First-principles data

When the reaction C8H18O3P* + H2 → OctPO3H2 + H* at a full inhibitor layer of octylphosphonic acid (bound by OctPO3H2 → PC8H18O3* + ½ H2; 5.0 per nm²) on clean TiN(100) (1.78 nm² slab cell, gas phase at 10 Pa) is calculated with transition-state theory on optB88-vdW//r²SCAN+rVV10 (remark: r2SCAN+rVV10 missed its lab check on layers' densities and losses; the saddle may be that of another motion), the Arrhenius activation energy for reaction from the adsorbed state (250 °C) is 1.67 eV, the log10 of the rate constant from the adsorbed state in s⁻¹ at 250 °C is -3.6, the log10(k_−1/s⁻¹) for the reverse step at 250 °C is 10.5 and the base-10 logarithm of the reactive sticking coefficient, 250 °C is -39.3.

When the reaction O-H* + HfCp(NMe2)3 → O-Hf(C5H5)(NMe2)2* + HNMe2 (HfCp(NMe2)3 = (cyclopentadienyl)tris(dimethylamido)hafnium) at a full inhibitor layer of (dimethylamino)dimethyl(octyl)silane (bound by SiMe2(nOct)(NMe2) + H* → SiC10H23* + C2H7N; 2.8 per nm²), less one molecule per cell, on a-SiO2 (4.1 OH/nm²) (1.45 nm² slab cell, gas phase at 10 Pa) is calculated with transition-state theory on optB88-vdW//r²SCAN+rVV10 (remark: not checked against measurements; an unconfirmed saddle; one patch of a glass that a learned potential made; the reference layer relaxed to a lower form; the separated products may be too high; the slab has a lower form; with estimated vibrations), the log10 of the net rate per site in s⁻¹ at 150 °C, for this reaction in the absence of competing ones is -5.8, the log10 of the net rate per site in s⁻¹ at 250 °C, for this reaction in the absence of competing ones is -5.8 and the log10 of the net rate per site in s⁻¹ at 350 °C, for this reaction in the absence of competing ones is -5.8.

We ran transition-state theory on r²SCAN+rVV10 on the reaction Al(iBu)3 → Al(iBu)2* + iBu* (Al(iBu)3 = triisobutylaluminium) at a full inhibitor layer of butanethiol (bound by BuSH → C4H9S* + ½ H2; 5.7 per nm²) on clean Ru(0001) (1.57 nm² slab cell, gas phase at 10 Pa) (remark: not checked against measurements; a surface atom is drawn up, over an unknown barrier; from a constrained structure, not a true saddle; the top may be a constrained point on the way into the layer; with estimated vibrations) and found that its log10 of the prefactor of the reaction from the adsorbed state in s⁻¹ at 250 °C is 13.0 and its log10 of the rate constant from the adsorbed state in s⁻¹ at 250 °C is -58.4.

When the reaction Hf(NMe2)4 → HfC8H24N4(H)* (in which the surface's O-H bond parts, with what it took from the surface in brackets; Hf(NMe2)4 = tetrakis(dimethylamido)hafnium) at a full inhibitor layer of imidazole (bound by imidazole + OH* → C3H3N2* + H2O; 3.3 per nm²), less one molecule per cell, on amorphous HfO2 with 6.7 OH per nm² (1.19 nm² cell) is calculated with rev-vdW-DF2//r²SCAN+rVV10 (remark: not checked against measurements; from a constrained structure, not a true saddle; one patch of a glass that a learned potential made), the TS energy relative to separated reactants is -1.38 eV.

We ran transition-state theory on r²SCAN+rVV10 on the reaction [C3H7O]* + HfCp(NMe2)3 → NMe2* + [C3H7O]Hf(C5H5)(NMe2)2 (HfCp(NMe2)3 = (cyclopentadienyl)tris(dimethylamido)hafnium) at a full inhibitor layer of isopropanol (bound by iPrOH → C3H7O* + ½ H2; 3.4 per nm²) on bare Cu(111) (1.48 nm² cell, gas at 10 Pa) (remark: not checked against measurements; an unconfirmed saddle; with estimated vibrations) and found that its log10 of the prefactor of the reaction from the adsorbed state in s⁻¹ at 250 °C is 12.7 and its log10 of the rate constant from the adsorbed state in s⁻¹ at 250 °C is -3.9.

When the reaction [C6H5N]H* + SiH3(NiPr2) → [C6H5N]SiH3* + HNiPr2 (SiH3(NiPr2) = (diisopropylamino)silane) at a full inhibitor layer of aniline (bound by aniline → C6H6N* + ½ H2; 2.7 per nm²) on clean W(110) (supercell area of 1.48 nm²) is calculated with optB88-vdW//r²SCAN+rVV10 (remark: not checked against measurements; other bonds change too), the reaction energy to the adsorbed products, relative to the separated reactants is -1.75 eV and the overall energy change of reaction from isolated reactants to isolated products is -1.19 eV.

We ran transition-state theory on optB88-vdW//r²SCAN+rVV10 on the reaction Mo(CO)6 → Mo(CO)5* + CO* at a full inhibitor layer of ethanethiol (bound by EtSH → C2H5S* + ½ H2; 5.9 per nm²), less one molecule per cell, on clean Mo(110) (1.54 nm² slab cell, gas phase at 10 Pa) (remark: not checked against measurements; from a constrained structure, not a true saddle; the inhibitors move aside, over an unknown barrier; the top may be a constrained point on the way into the layer; with estimated vibrations) and found that its log10 of the rate constant from the adsorbed state in s⁻¹ at 250 °C is -1.1.

We ran r²SCAN+rVV10 on the reaction O-H* + MoO2Cl2 → O-MoO2Cl* + HCl at a full inhibitor layer of butylphosphonic acid (bound by BuPO3H2 → PC4H10O3* + H*; 2.8 per nm²), less one molecule per cell, on wurtzite CoO(0001) with 5.7 bridging OH per nm² (a model of cobalt's native oxide) (1.40 nm² cell) (remark: not checked against measurements) and found that its TS energy relative to separated reactants is -1.46 eV, its activation barrier relative to the adsorbed state is 0.75 eV, its ETS(inhibited) − ETS(uninhibited), each at its best site is 0.19 eV, its reaction energy to the adsorbed products, relative to the separated reactants is -1.58 eV and its overall energy change of reaction from isolated reactants to isolated products is -1.16 eV.